Calculated properties

| compound | symmetry | case | method | remark | result |
|---|---|---|---|---|---|
| rutile GeO2 | P42/mnm | Hg on Ge's site, net spin 1 μB at charge -1 and 0 μB at charge -2 | DD-r2SCAN | such values missed their lab check | PL FWHM (0 K, electron capture, initial charge -1) 0.67 eV; emission FWHM at 0 K for hole capture in charge state -2 0.59 eV |
| amorphous indium zinc oxide with an atomic In:Zn ratio of 5:1 | - | O atom (bonded to 4 In; 2.90 Å from the defect) at interstitial H (charge -1; as H on metal; nearest metals In at 1.9 Å, In at 1.9 Å, In at 3.1 Å, In at 3.3 Å and Zn at 3.4 Å) | HSE06 on r2SCAN geometries | such values missed their lab check; a learned potential made the glass; usually not the lowest form at this charge | C_Q(¹⁷O) 2.28 MHz |
| a-InGaZnO (In:Ga:Zn = 5:1:6) | - | In atom (bonded to 5 O; 2.98 Å from the defect) at interstitial H (charge +1; as a hydroxyl; nearest metals Zn at 2.4 Å, Zn at 2.4 Å, In at 2.6 Å, Ga at 2.7 Å and In at 2.9 Å) | r2SCAN | such values missed their lab check, which had only other elements; a learned potential made the glass | ¹¹⁵In quadrupole coupling C_Q (eQV_zz/h) 199 MHz; quadrupole asymmetry parameter η 0.32 |
| amorphous indium zinc oxide with an atomic In:Zn ratio of 1:3 | - | O atom (bonded to 2 In and 3 Zn; to 2 In and 2 Zn without the defect; 2.80 Å from the defect) at interstitial H (charge -1; as a hydroxyl; nearest metals In at 2.4 Å, In at 2.5 Å, Zn at 2.6 Å, Zn at 2.8 Å and In at 3.0 Å) | HSE06 on r2SCAN geometries | such values missed their lab check; a learned potential made the glass; it may ionize in a larger cell; metals trap two of the electrons, and in HSE06 such forms are almost never as stable as charge +1 | C_Q(¹⁷O) 2.94 MHz |
| reaction HI* → H* + I* on Rh(111) precovered with 1.9 (EtCp) per nm² | - | lateral cell area: 1.57 nm² | harmonic transition-state theory on rev-vdW-DF2 | this method missed its lab check on clean surfaces' barriers; any barrier to entering the layer is left out; the saddle is mainly another motion than the bond's breaking | log10 of the unblocked reaction probability per gas-surface encounter at 300 °C (no blocking by the layer) 0.0 |
| reaction Cu(P(CH3)3)(Cp)* → Cu(cyclo[CCHCHCHCH])(P(CH3)3)* + H* on Al-terminated θ-CuAl2(001) precovered with 21.9 Cu per nm² | - | lateral cell area: 1.83 nm² | harmonic transition-state theory on RPBE//rev-vdW-DF2 | the layer has a lower arrangement that the search missed; the surface itself rearranges; the layer is metastable; may be too fast, as any rise to the separated fragments isn't counted | log10 of the reactive sticking coefficient at 300 °C -11.1 |
| clean diamond C(100)(2×1), symmetric-dimer reconstruction | - | C atom (in CH3; bonded to 3 H, and to C of the surface) of reacted SiMe3Cl (split into C2H6ClSi (on C) and CH3 (on C)), coverage = 0.99/nm2 | r2SCAN ΔSCF on r2SCAN+rVV10 geometries | its lab check passed, but had no case like this; other products may be lower | C 1s binding energy (referenced to the vacuum level of the adsorbate-free surface, calibrated to one measured line) 289.83 eV; C 1s binding energy shift relative to the substrate peak -1.12 eV; initial-state C 1s chemical shift referenced to the substrate signal -1.86 eV; ΔBE_final(C 1s) vs. substrate peak 0.74 eV |
| amorphous gallium zinc oxide with an atomic Ga:Zn ratio of 1:2 | - | Zn atom (bonded to 4 O; 3.79 Å from the defect) at interstitial H (charge -1; as a hydroxyl; nearest metals Zn at 2.4 Å, Zn at 2.4 Å, Zn at 2.7 Å, Zn at 2.9 Å and Ga at 3.3 Å) | r2SCAN | not checked against measurements; a learned potential made the glass; metals trap two of the electrons, and in HSE06 such forms are almost never as stable as charge +1; includes a lasting rearrangement of the glass; without the cell's charged background, about 0.2 eV higher per unit of positive charge; with the core hole its sign may differ | initial-state Zn 1s core-level binding energy shift relative to the Zn average in the defect-free film 0.37 eV; Zn 1s binding energy shift without final-state effects, relative to the same atom in the absence of the defect 0.03 eV |
| H$_{2}$S/zb-ZnS(110) (one molecule per top-layer Zn, 1/3 dissociated into SH and H) | - | band of the S-H stretch of hydrogen-bonded SH2 bonded to Zn (the lower in wavenumber of 2 such; one mode per cell) at the reacting site before the step S-H* + MoO2Cl2 → S-MoO2Cl* + HCl, A$_{cell}$ = 1.2 nm² | rev-vdW-DF2 | - | average length of the stretching bonds 1.396 Å |
| hexagonal La$_{2}$O$_{3}$ | P$\bar{3}$m1, No. 164 | Y–Y defect pair (Y$_{La}$–Y$_{La}$), charge +1, spin 1/2, about Cs symmetry, nucleus: La with 7 O at 2.37 to 2.71 Å, 4.34 Å from the atom with the most spin | PBEsol on HSE06 geometries | the isotropic part lacks core polarization | ¹³⁹La Fermi contact hyperfine coupling 5.17 MHz; anisotropic HF constant b of ¹³⁹La (defined by A∥ = a + 2b) 7.89 MHz |
| a-InGaZnO (In:Ga:Zn = 1:2:1) | - | Ga atom (with a share of the trapped electrons; neighbours O at 1.88, 1.89 and 1.93 Å; nearest metal Zn at 2.51 Å; 1.76 Å from the defect) at an O vacancy (charge 0; the missing O was bonded to 2 In and 1 Ga; nearest metals Zn at 1.5 Å, Ga at 1.8 Å, In at 2.2 Å, In at 2.4 Å and In at 3.7 Å) | r2SCAN | a learned potential made the glass | change in s-orbital occupation in the atomic sphere relative to the same atom in the defect-free structure 0.08 |
| zinc-blende GaAs | F-43m | O on As's site next to Te on As's site, charge +1, spin 1/2, about C1 symmetry, nucleus: Te with 4 Ga at 2.67 to 2.74 Å, part of the defect, 4.58 Å from the atom with the most spin | DD-PBE0 on HSE06 geometries | this charge is never the stable one | local spin population from Voronoi analysis 0.011 electrons |